DFT results

With DFT-PBEsol, we obtain for Ta7Hf (space group P4/mmm) an electronic density of states near the Fermi level (within about 0.2 eV) of 1.458 states/eV per atom. Calculations on 1T-platinum diselenide (space group P-3m1) (under +3.6% shear between [1-100] and [11-20]) with r2SCAN+rVV10 yield a calculated Eg of 0.0 eV. When PtSe2 (1T, P-3m1) is measured, the band gap is 0.62 eV (film, bilayer, scanning tunneling spectroscopy).